{"formula": "LaHg2Bi", "sg": "#123", "xc": "r²SCAN", "cell volume per atom [Å³/atom]": 28.5}